Computed values

Os in an interstitial position (Os_i) in AlV2C (P6_3/mmc) was studied in r2SCAN (remark: not checked against measurements), where its heat of solution of Os from bulk osmium equals 3.38 eV.

A substitutional Ti impurity at the Nb site (Ti_Nb) in NbC (Fm-3m) was studied in PBEsol on r2SCAN geometries (remark: not checked against measurements; the ideal crystal is unstable in this method), where its Ti impurity formation energy, referenced to bulk Ti and bulk Nb equals -0.81 eV.

an extra Sr atom in amorphous HfO2 (charge +2, Fermi level at mid-gap, mean over cells' lowest sites) was studied in r2SCAN+rVV10 on r2SCAN geometries (remark: not checked against measurements; a learned potential made the glass; the glass settled further in some cells), where its insertion energy relative to bulk Sr equals -3.82 eV and its solution energy relative to a free strontium atom equals -5.80 eV.

One H2O molecule in amorphous phase of MgSiO3 (energetically preferred site in one glass model, centered 2.52 Å from the nearest atom of the unperturbed network, closest approach H–O at 1.73 Å) was studied in PBE0-D3(BJ) on r2SCAN+rVV10 geometries (remark: not checked against measurements; a learned potential made the glass; for the intact gas, which may also react with the glass), where its E_sol (vs. free gas, < 0 if bound) equals -1.36 eV.

Within r2SCAN, an additional rhodium atom in the amorphous In2O3 matrix (charge q = +3, E_F − E_VBM = E_g/2, mean of the per-cell minimum-energy sites) (remark: not checked against measurements; a learned potential made the glass; charge or spin leaves the guest in some cells) is found to have an insertion energy relative to bulk Rh of -1.56 eV and a solution energy relative to a free rhodium atom of -6.97 eV.

O trapped at a vacancy of Si in NiSi (Pnma) (O next to 1 Si and 3 Ni, including the vacancy's formation, O taken from H2O with release of H2, removed Si referred to the pure element) was studied in r2SCAN (remark: not checked against measurements), where its solution energy E_sol excluding zero-point energy equals 3.08 eV and its solution energy E_sol including zero-point energy equals 2.85 eV.

an interstitial Sr atom in sp²-bonded a-BN (charge q = +2, E_F − E_VBM = E_g/2, mean of the per-cell minimum-energy sites) was studied in r2SCAN+rVV10 on r2SCAN geometries (remark: not checked against measurements; the glass is a bond-switching model; the glass settled further in some cells), where its insertion energy relative to bulk Sr equals -2.73 eV and its solution energy relative to a free strontium atom equals -4.71 eV.

Within r2SCAN+rVV10 on r2SCAN geometries, an additional yttrium atom in the amorphous LaAlO3 matrix (charge q = +2, E_F − E_VBM = E_g/2, mean of the per-cell minimum-energy sites) (remark: not checked against measurements; a learned potential made the glass; charge or spin leaves the guest in some cells) is found to have an insertion energy relative to bulk Y of -3.37 eV and a solution energy relative to a free yttrium atom of -7.71 eV.